Relaxed structures from a DFT study of an O vacancy near the interface of amorphous La2O3 on amorphous SiO2

They can include metastable forms and reference structures, such as a clean host or a free molecule. Learned potentials proposed many of the starting structures, and made any amorphous part.

A periodic cell (La36O123Si35, charge -1, net moment 1 μB), relaxed in r2SCAN:
194
Lattice="11 0 0 0 11 0 0 0 26.0342" pbc="T T T"
Si 1.36 3.97 0.012
O 4.548 5.726 0.023
La 4.883 10.502 0.125
O 5.74 8.031 0.363
O 0.916 8.242 0.36
La 1.388 0.929 0.483
O 7.456 10.826 0.669
O 10.018 0.449 0.813
La 8.718 3.047 0.778
O 0.107 3.347 0.83
O 2.693 3.402 0.807
La 10.333 6.477 0.907
O 2.97 10.372 1.129
La 2.837 7.1 1.357
O 6.255 3.429 1.526
O 8.831 5.003 2.22
La 7.254 9.005 2.506
O 5.38 10.49 2.548
O 0.959 6.125 2.579
O 9.544 8.285 2.555
La 6.472 5.425 2.733
O 1.311 0.998 2.941
O 8.571 2.038 2.863
O 4.107 5.775 2.932
La 6.252 1.636 3.248
La 10.068 0.064 3.263
La 2.665 3.919 3.27
O 2.703 8.297 3.409
La 3.125 10.589 3.486
O 4.005 2.313 4.143
O 6.391 7.525 4.075
La 0.22 7.592 4.189
La 9.54 3.923 4.261
O 6.931 4.157 4.529
O 8.045 10.162 4.468
O 0.955 3.731 4.834
O 0.424 9.889 4.846
O 10.149 1.653 5.03
La 4.019 7.158 4.97
La 1.31 1.55 5.647
O 6.356 1.47 5.598
O 3.555 4.965 5.62
O 9.956 5.834 5.654
O 3.045 10.697 6.019
La 5.304 3.46 6.111
O 1.787 7.37 6.098
La 7.452 8.457 6.094
La 8.418 0.942 6.361
La 1.421 5.133 6.744
O 5.278 8.126 6.895
La 1.299 9.467 7.04
O 1.554 2.749 7.648
O 8.734 3.052 7.556
O 7.377 10.279 7.628
La 4.86 10.472 7.717
O 10.596 0.185 7.785
La 8.796 5.572 7.808
O 8.878 7.891 7.888
O 6.251 4.914 8.085
O 5.041 1.958 8.254
O 10.91 5.156 8.601
O 2.824 9.739 8.66
O 2.898 5.353 8.856
La 4.84 6.75 9.022
La 10.596 2.654 9.064
La 7.019 2.91 9.235
La 9.287 9.814 9.175
La 3.191 2.909 9.324
O 5.221 9.072 9.808
O 8.886 1.308 10.053
O 8.531 4.513 10.135
La 1.17 5.982 10.428
O 0.192 8.585 10.558
O 1.146 3.584 10.683
O 2.624 1.145 10.84
La 2.78 9.711 10.881
O 6.12 6.519 11.14
O 3.185 7.215 11.143
O 8.497 9.773 11.442
O 4.174 3.746 11.505
O 6.529 2.349 11.57
La 6.36 8.803 11.7
La 8.028 5.295 12.126
La 8.528 1.094 12.235
Si 5.381 3.112 12.406
O 4.776 10.451 12.438
La 1.994 2.503 12.509
O 10.674 6.194 12.638
La 10.3 8.701 12.66
La 4.257 6.038 12.776
O 0.031 1.361 13.021
O 1.566 9.653 13.112
O 8.886 3.312 13.221
O 5.99 4.367 13.218
O 1.955 4.972 13.184
O 4.598 2.013 13.369
O 8.203 7.54 13.387
Si 4.725 0.411 13.705
Si 0.592 5.561 13.817
O 5.693 7.626 13.918
O 9.505 10.623 14.056
O 3.348 0.164 14.534
Si 10.612 0.715 14.459
Si 2.067 10.152 14.546
O 6.114 0.252 14.576
Si 7.145 7.671 14.616
Si 9.483 3.436 14.704
O 10.767 4.453 14.691
O 1.001 6.777 14.882
O 0.882 0.039 15.255
O 9.973 1.994 15.292
O 3.583 6.316 15.443
O 2.545 8.845 15.4
O 7.347 9.068 15.437
O 8.286 4.019 15.652
O 7.455 6.519 15.728
Si 2.262 7.303 15.743
Si 6.708 10.467 15.879
O 5.705 4.72 16.34
Si 7.325 5.073 16.414
O 7.823 0.362 16.642
Si 4.275 5.401 16.659
O 5.464 10.246 16.892
O 3.093 4.342 17.008
O 2.075 7.253 17.356
O 0.754 3.169 17.74
O 4.492 6.422 17.9
Si 8.284 1.111 17.989
O 7.88 5.095 17.96
O 9.895 1.309 18.094
O 7.593 2.571 18.141
Si 2.254 3.6 18.181
Si 3.312 7.427 18.409
Si 5.127 9.9 18.427
O 3.154 2.303 18.508
O 3.85 8.928 18.463
Si 10.554 2.667 18.743
Si 8.408 3.816 18.845
O 6.43 9.177 19.111
O 4.711 0.255 19.211
O 7.815 0.331 19.314
O 1.984 4.56 19.465
Si 3.613 1.323 19.705
O 2.843 6.987 19.862
Si 7.54 9.933 20.036
O 0.259 2.291 20.183
O 2.296 0.562 20.253
O 8.982 9.217 20.276
O 7.961 4.004 20.392
Si 2.506 5.592 20.594
O 4.278 2.261 20.842
Si 0.985 1.109 21.055
O 3.851 4.924 21.175
O 0.327 8.321 21.23
O 10.908 10.917 21.158
Si 10.203 9.481 21.346
O 6.787 10.206 21.43
Si 4.42 3.552 21.8
O 1.442 6.008 21.754
Si 7.568 3.771 21.941
O 5.961 3.795 22.134
Si 1.311 7.561 22.284
O 2.853 8.124 22.284
O 1.56 1.665 22.462
O 8.091 2.32 22.474
O 8.166 4.975 22.813
O 9.511 9.474 22.79
Si 6.271 10.147 22.933
O 4.724 9.729 23.124
O 3.602 3.273 23.167
Si 3.854 8.403 23.511
O 6.355 0.615 23.607
Si 2.435 2.229 23.722
O 0.778 7.836 23.778
O 7.143 9.091 23.784
Si 7.589 1.667 23.888
O 4.889 7.235 23.89
O 8.945 7.156 23.947
Si 8.722 8.734 23.967
Si 8.304 5.688 24.262
O 8.789 0.826 24.591
O 1.386 3.108 24.606
O 3.258 1.292 24.736
O 0.924 10.396 24.763
O 7.061 2.789 24.88
O 3 8.705 24.862
O 6.864 5.956 24.974
Si 1.3 8.885 24.981
O 9.236 4.952 25.305
Si 5.522 6.797 25.359
O 9.176 9.299 25.41
La 4.874 3.361 25.752
O 1.375 5.55 25.898
Si 8.863 10.835 25.921

A periodic cell (La36O123Si35, charge +2), relaxed in r2SCAN:
194
Lattice="11 0 0 0 11 0 0 0 26.0342" pbc="T T T"
Si 1.307 3.878 0.043
La 4.856 10.397 0.125
O 5.641 8.052 0.185
O 0.918 8.2 0.283
La 1.28 0.829 0.485
O 7.348 10.807 0.617
O 9.938 0.329 0.82
La 8.662 2.984 0.787
O 0.058 3.208 0.819
O 2.671 3.347 0.817
La 10.267 6.465 0.9
O 2.944 10.385 1.099
La 2.759 7.003 1.374
O 6.127 3.268 1.558
O 8.765 4.962 2.181
La 7.235 8.943 2.498
O 5.33 10.504 2.468
O 0.857 6.079 2.569
O 9.503 8.272 2.57
O 8.599 2.016 2.841
O 1.273 0.936 2.902
La 6.494 5.276 2.908
O 4.122 5.702 2.864
La 10.043 0.026 3.306
La 2.737 3.795 3.335
O 2.682 8.246 3.393
La 6.353 1.459 3.471
La 3.066 10.578 3.503
O 4.109 2.204 4.078
O 6.412 7.455 4.074
La 9.678 3.88 4.206
La 0.214 7.559 4.221
O 7.888 10.265 4.341
O 7.031 3.977 4.633
O 1.023 3.615 4.893
O 0.384 9.844 4.894
La 4.024 7.136 4.952
O 10.101 1.639 5.053
O 3.613 4.907 5.573
O 10.051 5.763 5.624
O 6.261 1.332 5.818
La 1.212 1.478 5.853
O 3.021 10.689 5.977
O 1.839 7.336 6.094
La 7.416 8.553 6.11
La 5.333 3.444 6.214
La 8.457 1.02 6.51
La 1.461 5.104 6.765
O 5.257 8.181 6.869
La 1.346 9.409 7.073
O 8.746 3.095 7.611
O 10.605 0.15 7.709
La 8.824 5.599 7.743
O 7.404 10.302 7.687
La 4.877 10.61 7.661
O 1.515 2.781 7.767
O 8.899 7.922 7.8
O 6.283 4.958 8.075
O 5.026 2.041 8.324
O 10.936 5.242 8.602
O 2.804 10.016 8.674
O 2.934 5.423 8.848
La 4.866 6.816 9.007
La 10.579 2.836 9.235
La 9.343 9.812 9.178
La 7.026 2.982 9.296
La 3.189 2.986 9.416
O 5.189 9.17 9.812
O 8.884 1.358 10.069
O 8.625 4.534 10.137
La 1.177 6.127 10.419
O 0.162 8.564 10.546
O 1.183 3.717 10.77
La 2.922 9.87 10.883
O 2.684 1.267 10.973
O 6.171 6.596 11.112
O 3.212 7.318 11.114
O 8.565 9.824 11.469
O 6.577 2.49 11.627
O 4.206 3.853 11.599
La 6.415 8.883 11.658
La 8.088 5.38 12.105
La 8.532 1.144 12.25
O 4.973 10.63 12.444
Si 5.44 3.245 12.484
La 2.033 2.631 12.608
O 10.663 6.253 12.633
La 4.274 6.153 12.731
La 10.351 8.771 12.684
O 0.004 1.526 13.026
O 1.639 9.79 13.107
O 8.878 3.385 13.26
O 6.059 4.523 13.256
O 1.958 5.08 13.273
O 4.697 2.146 13.482
O 8.231 7.61 13.451
Si 4.866 0.535 13.746
Si 0.566 5.658 13.839
O 5.689 7.791 13.89
O 9.59 10.706 14.113
Si 10.662 0.846 14.46
Si 2.144 10.29 14.537
O 3.505 0.191 14.569
O 6.274 0.397 14.627
Si 7.122 7.773 14.616
Si 9.482 3.517 14.728
O 10.727 4.578 14.753
O 0.922 6.928 14.875
O 1.006 0.269 15.221
O 10.004 2.095 15.362
O 3.514 6.451 15.351
O 2.48 8.985 15.463
O 7.361 9.121 15.522
O 8.241 4.078 15.681
O 7.295 6.572 15.739
Si 2.197 7.433 15.717
Si 6.851 10.582 15.909
O 5.526 4.657 16.051
Si 7.105 5.069 16.206
Si 4.149 5.404 16.449
O 8.067 0.391 16.674
O 2.949 4.331 16.74
O 5.606 10.511 16.961
O 2.08 7.28 17.338
O 1.064 2.704 17.817
O 4.443 6.245 17.801
O 7.333 4.972 17.905
Si 8.751 0.985 17.984
O 8.597 2.633 18.084
Si 2.395 3.625 18.065
O 10.366 0.738 18.178
Si 3.371 7.36 18.326
O 4.038 8.81 18.292
Si 5.172 9.929 18.386
O 3.548 2.552 18.494
Si 7.931 3.847 18.806
Si 0.472 1.673 18.87
O 6.498 9.34 19.127
O 4.482 0.147 19.238
O 7.965 0.505 19.304
O 1.927 4.609 19.259
Si 3.574 1.389 19.602
O 1.892 0.927 19.745
O 2.949 6.95 19.808
Si 7.6 10.102 20.039
O 9.007 9.321 20.243
O 0.002 2.173 20.362
O 7.899 3.899 20.357
Si 2.488 5.556 20.471
O 4.037 2.046 20.98
O 3.754 4.731 21.028
O 0.226 8.164 21.174
Si 0.875 1.09 21.256
O 0.064 10.744 21.284
Si 10.186 9.372 21.374
O 6.856 10.439 21.413
O 1.444 5.936 21.649
Si 4.312 3.44 21.792
O 5.881 3.651 21.961
Si 7.484 3.674 21.968
Si 1.273 7.474 22.223
O 2.77 8.127 22.159
O 1.741 1.533 22.484
O 8.026 2.241 22.471
O 8.054 4.915 22.773
O 9.471 9.393 22.791
O 4.671 9.729 22.876
Si 6.217 10.179 22.858
O 3.591 3.281 23.219
Si 3.809 8.425 23.353
O 6.259 0.586 23.654
O 4.849 7.248 23.706
O 0.768 7.751 23.721
O 7.059 9.068 23.662
Si 2.512 2.178 23.826
Si 7.508 1.621 23.915
O 8.804 7.098 23.903
Si 8.613 8.677 23.939
Si 8.185 5.629 24.245
O 8.727 0.794 24.591
O 1.366 2.988 24.623
O 2.997 8.739 24.728
O 0.879 10.347 24.671
O 3.367 1.277 24.823
O 6.971 2.784 24.848
O 6.703 5.86 24.896
Si 1.29 8.842 24.901
Si 5.402 6.813 25.205
O 9.121 4.915 25.291
O 9.043 9.232 25.389
La 4.855 3.524 25.808
O 1.272 5.451 25.901
O 4.358 5.783 25.865
Si 8.774 10.775 25.912

A periodic cell (La36O123Si35, charge +2), relaxed in r2SCAN:
194
Lattice="11 0 0 0 11 0 0 0 26.0342" pbc="T T T"
Si 1.341 3.876 0.06
La 4.883 10.404 0.098
O 5.708 8.063 0.223
O 0.954 8.196 0.326
La 1.312 0.837 0.478
O 7.377 10.83 0.561
O 9.949 0.412 0.79
La 8.69 2.977 0.78
O 2.704 3.317 0.821
O 0.092 3.254 0.876
La 10.32 6.443 0.921
O 2.981 10.406 1.085
La 2.809 7.006 1.384
O 6.14 3.251 1.535
O 8.773 4.968 2.181
O 5.361 10.523 2.435
La 7.252 8.951 2.469
O 0.9 6.073 2.588
O 9.524 8.285 2.563
O 8.601 2.022 2.836
O 1.286 0.925 2.9
La 6.482 5.285 2.857
O 4.117 5.702 2.896
La 10.047 0.034 3.287
La 2.71 3.805 3.328
La 6.355 1.48 3.448
O 2.707 8.266 3.388
La 3.098 10.594 3.493
O 6.413 7.469 4.042
O 4.099 2.217 4.072
La 9.656 3.889 4.205
La 0.215 7.571 4.216
O 7.893 10.278 4.328
O 7.003 3.987 4.595
O 1 3.622 4.888
O 0.357 9.849 4.898
O 10.095 1.64 5.037
La 4.021 7.136 4.955
O 3.582 4.91 5.586
O 10.039 5.78 5.618
O 6.246 1.341 5.799
La 1.203 1.483 5.837
O 3.006 10.695 5.963
O 1.829 7.351 6.091
La 7.404 8.569 6.081
La 5.307 3.445 6.181
La 8.439 1.029 6.481
La 1.436 5.115 6.755
O 5.248 8.19 6.852
La 1.314 9.419 7.061
O 8.722 3.117 7.582
O 10.579 0.185 7.706
La 8.803 5.622 7.728
O 7.381 10.317 7.669
La 4.851 10.611 7.651
O 1.494 2.793 7.753
O 8.891 7.946 7.773
O 6.256 4.977 8.062
O 4.993 2.053 8.308
O 10.903 5.253 8.593
O 2.769 10.038 8.657
O 2.894 5.433 8.854
La 4.831 6.816 8.993
La 10.553 2.837 9.199
La 9.302 9.839 9.154
La 6.995 3.004 9.261
La 3.157 2.988 9.403
O 5.147 9.161 9.778
O 8.851 1.387 10.048
O 8.586 4.553 10.134
La 1.139 6.125 10.418
O 0.13 8.6 10.526
O 1.129 3.732 10.762
La 2.818 9.865 10.863
O 2.612 1.277 10.957
O 6.114 6.608 11.114
O 3.158 7.333 11.124
O 8.49 9.863 11.432
O 6.527 2.523 11.601
O 4.15 3.882 11.577
La 6.342 8.905 11.633
La 8.024 5.385 12.094
La 8.487 1.181 12.222
O 4.822 10.605 12.407
Si 5.38 3.263 12.459
La 1.978 2.647 12.593
La 10.275 8.793 12.646
La 4.219 6.17 12.742
O 10.626 6.284 12.665
O 10.964 1.523 13.03
O 1.528 9.771 13.097
O 8.781 3.413 13.326
O 5.989 4.527 13.262
O 1.915 5.093 13.29
O 4.624 2.148 13.428
O 8.166 7.64 13.356
Si 4.721 0.534 13.69
Si 0.528 5.677 13.866
O 5.643 7.8 13.907
O 9.475 10.74 14.077
O 3.335 0.267 14.501
Si 10.58 0.837 14.451
Si 2.039 10.275 14.52
O 6.088 0.341 14.604
Si 7.106 7.797 14.563
Si 9.44 3.528 14.769
O 10.687 4.585 14.769
O 0.897 6.918 14.933
O 0.87 0.184 15.248
O 9.968 2.094 15.359
O 3.473 6.415 15.41
O 2.489 8.979 15.413
O 7.383 9.153 15.447
O 7.37 6.587 15.658
Si 2.184 7.442 15.743
O 8.255 4.062 15.826
Si 6.663 10.515 15.864
O 5.556 4.733 16.12
Si 7.138 5.137 16.24
Si 4.17 5.448 16.538
O 7.707 0.481 16.714
O 3.067 4.311 16.934
O 5.42 10.2 16.863
O 2.082 7.375 17.369
O 1.065 2.725 17.673
O 4.459 6.37 17.841
O 7.347 5.198 17.946
Si 8.05 1.25 18.051
O 9.555 1.959 18.095
Si 2.442 3.523 18.175
O 7.078 2.567 18.264
Si 3.326 7.406 18.414
Si 5.224 9.846 18.416
O 3.981 8.854 18.617
Si 10.993 2.151 18.658
O 3.482 2.402 18.661
Si 7.362 3.974 18.908
O 6.623 9.22 18.991
O 4.908 0.231 19.211
O 8.013 0.397 19.386
O 1.84 4.452 19.366
Si 3.851 1.284 19.788
O 2.812 6.848 19.813
Si 7.663 9.936 20.011
O 2.495 0.511 20.226
O 0.333 1.931 20.164
O 9.094 9.207 20.218
O 7.712 4.058 20.417
Si 2.455 5.454 20.519
O 4.5 2.108 21.016
O 3.811 4.694 20.957
Si 1.203 0.845 21.146
O 0.274 8.042 21.221
O 0.181 10.633 21.187
Si 10.275 9.298 21.353
O 6.86 10.172 21.37
O 1.48 5.821 21.756
Si 4.4 3.496 21.856
Si 7.463 3.786 22.068
O 2.832 8.008 22.211
O 5.88 3.935 22.278
Si 1.321 7.382 22.286
O 7.974 2.3 22.424
O 1.681 1.526 22.499
O 8.214 4.963 22.81
O 9.535 9.39 22.761
O 4.724 9.647 22.942
Si 6.275 10.075 22.855
O 3.512 3.31 23.177
Si 3.86 8.341 23.407
O 6.327 0.531 23.553
O 7.143 9.015 23.703
Si 2.477 2.171 23.797
O 4.908 7.177 23.769
O 0.816 7.715 23.771
Si 7.527 1.604 23.863
O 8.965 7.115 23.98
Si 8.718 8.688 23.95
Si 8.315 5.659 24.29
O 8.77 0.801 24.524
O 1.357 2.969 24.655
O 0.948 10.321 24.686
O 3.386 1.297 24.782
O 6.98 2.731 24.835
O 3.044 8.676 24.776
O 6.842 5.905 24.944
Si 1.338 8.816 24.938
O 9.225 4.889 25.316
Si 5.507 6.798 25.265
O 9.14 9.281 25.384
La 4.865 3.477 25.781
O 1.356 5.45 25.912
Si 8.811 10.816 25.873
O 4.504 5.753 25.963

A periodic cell (La36O123Si35, charge +1, net moment 1 μB), relaxed in r2SCAN:
194
Lattice="11 0 0 0 11 0 0 0 26.0342" pbc="T T T"
Si 1.322 3.876 0.041
La 4.874 10.41 0.11
O 5.66 8.057 0.218
O 0.927 8.197 0.289
La 1.295 0.833 0.477
O 7.368 10.805 0.621
O 9.951 0.343 0.826
La 8.679 2.979 0.783
O 0.076 3.213 0.833
O 2.689 3.35 0.813
La 10.275 6.46 0.886
O 2.967 10.401 1.096
La 2.766 7.01 1.376
O 6.107 3.274 1.561
O 8.776 4.965 2.184
La 7.238 8.955 2.494
O 5.344 10.52 2.465
O 0.866 6.087 2.565
O 9.505 8.276 2.57
O 1.279 0.931 2.906
O 8.597 2.022 2.851
La 6.489 5.295 2.87
O 4.117 5.71 2.883
La 10.046 0.029 3.304
La 2.736 3.799 3.327
O 2.692 8.258 3.394
La 6.349 1.484 3.461
La 3.084 10.588 3.499
O 4.083 2.188 4.084
O 6.405 7.465 4.067
La 9.662 3.887 4.212
La 0.21 7.561 4.214
O 7.897 10.263 4.354
O 7.008 4.009 4.607
O 1.017 3.628 4.882
O 0.374 9.841 4.895
La 4.022 7.136 4.955
O 10.109 1.642 5.052
O 3.603 4.906 5.58
O 10.04 5.771 5.628
O 6.287 1.37 5.801
La 1.225 1.486 5.834
O 3.018 10.689 5.984
O 1.831 7.337 6.09
La 7.416 8.547 6.106
La 5.338 3.46 6.213
La 8.464 1.01 6.505
La 1.453 5.107 6.766
O 5.256 8.181 6.872
La 1.337 9.411 7.073
O 8.748 3.097 7.597
O 10.606 0.14 7.712
O 7.393 10.299 7.677
La 4.872 10.591 7.679
O 1.504 2.78 7.756
La 8.818 5.599 7.757
O 8.893 7.922 7.805
O 6.281 4.955 8.07
O 5.019 2.035 8.313
O 10.931 5.244 8.608
O 2.805 9.982 8.678
O 2.93 5.421 8.846
La 4.862 6.82 9.028
La 10.573 2.833 9.233
La 9.338 9.808 9.184
La 7.025 2.97 9.288
La 3.181 2.977 9.407
O 5.192 9.171 9.82
O 8.879 1.351 10.055
O 8.609 4.523 10.136
La 1.184 6.122 10.431
O 0.163 8.566 10.543
O 1.175 3.708 10.76
La 2.913 9.86 10.895
O 2.669 1.257 10.958
O 6.173 6.603 11.106
O 3.222 7.306 11.121
O 8.556 9.819 11.462
O 6.54 2.427 11.596
O 4.185 3.834 11.569
La 6.409 8.878 11.686
La 8.086 5.383 12.12
La 8.524 1.143 12.248
Si 5.42 3.215 12.446
O 4.947 10.61 12.463
La 2.02 2.623 12.604
O 10.659 6.257 12.619
La 10.34 8.77 12.691
La 4.279 6.134 12.754
O 0.004 1.504 13.002
O 1.631 9.786 13.104
O 8.887 3.377 13.223
O 6.058 4.497 13.188
O 1.952 5.085 13.245
O 8.226 7.618 13.449
O 4.669 2.138 13.461
Si 4.848 0.531 13.758
Si 0.56 5.655 13.827
O 5.695 7.761 13.89
O 9.578 10.703 14.088
Si 10.646 0.846 14.447
Si 2.126 10.288 14.538
O 3.481 0.197 14.575
O 6.25 0.408 14.639
Si 7.126 7.766 14.636
Si 9.456 3.525 14.713
O 10.728 4.562 14.717
O 0.911 6.923 14.864
O 0.983 0.265 15.212
O 9.984 2.096 15.325
O 3.495 6.457 15.344
O 2.458 8.982 15.459
O 7.342 9.142 15.499
O 8.216 4.108 15.611
Si 2.182 7.428 15.719
O 7.319 6.59 15.758
Si 6.845 10.599 15.927
O 5.532 4.71 15.996
Si 7.127 5.088 16.278
Si 4.162 5.416 16.442
O 8.061 0.398 16.676
O 2.957 4.345 16.741
O 5.599 10.512 16.976
O 2.065 7.284 17.338
O 1.045 2.749 17.824
O 4.438 6.27 17.789
O 7.341 4.963 17.901
Si 8.708 1.053 17.994
O 8.554 2.656 18.115
Si 2.405 3.626 18.061
O 10.338 0.775 18.179
Si 3.363 7.373 18.321
O 4.014 8.829 18.281
O 3.535 2.519 18.447
Si 5.164 9.933 18.403
Si 7.44 3.631 18.833
Si 0.411 1.735 18.871
O 6.477 9.316 19.143
O 4.473 0.14 19.269
O 7.958 0.464 19.3
O 1.989 4.596 19.285
Si 3.57 1.4 19.593
O 1.886 0.952 19.751
O 2.95 6.967 19.807
Si 7.605 10.074 20.032
O 9.012 9.29 20.254
O 10.996 2.193 20.387
O 7.913 3.939 20.364
Si 2.532 5.564 20.482
O 4.024 2.088 20.961
O 3.82 4.782 21.054
Si 0.885 1.092 21.235
O 0.262 8.172 21.179
O 0.063 10.747 21.282
Si 10.2 9.367 21.368
O 6.872 10.401 21.422
O 1.486 5.939 21.663
Si 4.341 3.458 21.794
Si 7.511 3.694 21.917
O 5.896 3.619 22.053
Si 1.304 7.476 22.223
O 2.804 8.13 22.179
O 1.739 1.514 22.488
O 8.061 2.271 22.493
O 8.041 4.92 22.799
O 9.501 9.368 22.797
O 4.7 9.73 22.929
Si 6.249 10.176 22.872
O 3.568 3.298 23.204
Si 3.837 8.42 23.378
O 6.294 0.589 23.656
O 4.877 7.245 23.739
O 0.796 7.749 23.725
O 7.087 9.069 23.692
Si 2.513 2.179 23.807
Si 7.536 1.639 23.909
O 8.826 7.091 23.962
Si 8.642 8.671 23.953
Si 8.196 5.614 24.258
O 8.751 0.802 24.597
O 1.368 2.975 24.631
O 0.904 10.343 24.684
O 3.379 1.288 24.812
O 3.016 8.727 24.752
O 6.991 2.76 24.894
Si 1.308 8.835 24.906
O 6.728 5.857 24.951
Si 5.428 6.814 25.238
O 9.137 4.896 25.303
O 9.079 9.242 25.397
La 4.871 3.522 25.771
O 1.285 5.449 25.899
O 4.38 5.787 25.9
Si 8.794 10.783 25.911

A periodic cell (La36O123Si35, charge +1, net moment 1 μB), relaxed in r2SCAN:
194
Lattice="11 0 0 0 11 0 0 0 26.0342" pbc="T T T"
Si 1.352 3.886 0.051
La 4.89 10.41 0.089
O 5.718 8.06 0.222
O 0.941 8.201 0.334
La 1.32 0.85 0.472
O 7.392 10.809 0.587
O 9.964 0.39 0.806
La 8.698 2.977 0.772
O 2.714 3.339 0.82
O 0.101 3.255 0.862
La 10.308 6.445 0.9
O 2.992 10.42 1.088
La 2.801 7.006 1.378
O 6.124 3.257 1.541
O 8.777 4.968 2.179
O 5.364 10.526 2.441
La 7.25 8.955 2.471
O 0.894 6.077 2.577
O 9.518 8.277 2.562
O 8.603 2.025 2.838
La 6.476 5.293 2.832
O 1.292 0.933 2.909
O 4.111 5.707 2.903
La 10.051 0.033 3.287
La 2.716 3.803 3.323
La 6.354 1.493 3.438
O 2.71 8.267 3.385
La 3.104 10.595 3.491
O 6.405 7.469 4.042
O 4.085 2.202 4.078
La 9.646 3.892 4.207
La 0.212 7.564 4.207
O 7.904 10.268 4.34
O 6.992 4.009 4.579
O 0.999 3.63 4.879
O 0.361 9.843 4.889
O 10.102 1.64 5.037
La 4.02 7.132 4.955
O 3.582 4.905 5.588
O 10.029 5.78 5.622
O 6.278 1.369 5.782
La 1.216 1.486 5.818
O 3.007 10.692 5.974
O 1.823 7.343 6.083
La 7.41 8.551 6.081
La 5.32 3.453 6.185
La 8.45 1.013 6.481
La 1.437 5.112 6.758
O 5.253 8.182 6.855
La 1.314 9.413 7.061
O 8.73 3.108 7.578
O 10.59 0.162 7.706
O 1.493 2.783 7.742
La 8.805 5.612 7.746
O 7.38 10.304 7.66
La 4.856 10.582 7.672
O 8.891 7.934 7.782
O 6.265 4.964 8.062
O 5 2.036 8.3
O 10.91 5.244 8.601
O 2.786 9.971 8.661
O 2.902 5.422 8.849
La 4.84 6.813 9.02
La 10.558 2.825 9.202
La 9.307 9.823 9.163
La 7.004 2.984 9.264
La 3.162 2.972 9.393
O 5.173 9.15 9.792
O 8.859 1.367 10.039
O 8.582 4.534 10.138
La 1.162 6.11 10.43
O 0.146 8.59 10.524
O 1.138 3.712 10.752
O 2.615 1.255 10.937
La 2.827 9.841 10.877
O 6.135 6.6 11.116
O 3.187 7.309 11.13
O 8.499 9.84 11.429
O 4.154 3.85 11.548
O 6.512 2.447 11.582
La 6.356 8.885 11.671
La 8.04 5.378 12.115
La 8.497 1.162 12.226
Si 5.379 3.22 12.43
O 4.815 10.575 12.422
La 1.984 2.626 12.587
O 10.645 6.273 12.649
La 10.285 8.777 12.656
La 4.246 6.139 12.769
O 10.989 1.479 13.007
O 1.547 9.746 13.097
O 6.005 4.487 13.209
O 8.822 3.389 13.276
O 1.935 5.087 13.251
O 4.611 2.125 13.41
O 8.186 7.632 13.373
Si 4.729 0.515 13.701
Si 0.549 5.659 13.847
O 5.674 7.752 13.917
O 9.49 10.716 14.059
Si 10.591 0.817 14.44
O 3.343 0.248 14.511
Si 2.05 10.253 14.526
O 6.104 0.341 14.597
Si 7.133 7.773 14.6
Si 9.445 3.518 14.744
O 10.722 4.548 14.724
O 0.913 6.895 14.917
O 0.877 0.163 15.239
O 9.973 2.078 15.321
O 3.483 6.401 15.407
O 2.492 8.956 15.415
O 7.379 9.16 15.441
O 8.267 4.077 15.749
O 7.42 6.588 15.693
Si 2.194 7.416 15.746
Si 6.679 10.529 15.881
O 5.595 4.77 16.103
Si 7.197 5.138 16.329
Si 4.213 5.456 16.549
O 7.715 0.474 16.733
O 5.411 10.217 16.85
O 3.095 4.333 16.954
O 2.076 7.354 17.37
O 0.981 2.877 17.685
O 4.478 6.417 17.828
O 7.423 5.142 17.959
Si 7.987 1.323 18.062
O 9.539 1.925 18.08
O 7.007 2.583 18.205
Si 2.418 3.562 18.18
Si 3.331 7.424 18.407
Si 5.203 9.872 18.404
O 3.373 2.353 18.62
O 3.947 8.89 18.583
Si 10.93 2.248 18.667
Si 6.895 4.012 19.006
O 6.593 9.244 18.993
O 4.867 0.243 19.209
O 7.952 0.443 19.397
O 1.897 4.493 19.401
Si 3.795 1.289 19.769
O 2.845 6.89 19.826
Si 7.631 9.982 20.002
O 2.458 0.493 20.241
O 0.346 2.003 20.156
O 9.066 9.255 20.221
O 7.802 3.938 20.37
Si 2.485 5.503 20.548
O 4.42 2.14 20.986
Si 1.172 0.896 21.137
O 3.823 4.772 21.058
O 0.278 8.124 21.216
O 0.112 10.715 21.213
Si 10.245 9.354 21.349
O 6.829 10.168 21.379
O 1.47 5.885 21.751
Si 4.428 3.512 21.851
Si 7.518 3.757 21.971
O 2.82 8.066 22.224
O 5.926 3.865 22.267
Si 1.307 7.439 22.276
O 1.678 1.559 22.495
O 8.029 2.294 22.464
O 8.213 4.943 22.788
O 9.515 9.395 22.768
Si 6.274 10.088 22.869
O 4.719 9.675 23.002
O 3.561 3.3 23.196
Si 3.849 8.363 23.424
O 6.344 0.54 23.575
O 7.132 9.019 23.72
Si 2.493 2.182 23.786
O 4.887 7.186 23.776
O 0.799 7.743 23.771
Si 7.55 1.613 23.876
O 8.945 7.105 23.978
Si 8.707 8.68 23.951
Si 8.299 5.636 24.255
O 8.781 0.798 24.556
O 1.379 2.988 24.65
O 0.943 10.334 24.706
O 3.376 1.292 24.789
O 3.032 8.676 24.801
O 6.994 2.707 24.886
O 6.823 5.887 24.919
Si 1.325 8.825 24.947
O 9.204 4.888 25.31
Si 5.506 6.798 25.259
O 9.142 9.265 25.388
La 4.879 3.484 25.748
O 1.351 5.462 25.908
Si 8.822 10.801 25.887
O 4.506 5.758 25.975
